Computed values

PET-OMat-S (machine-learned potential) run on Al1 Cu1 La2 Pd5 [Cm, no. 8] finished: volume = 19 Å³ per atom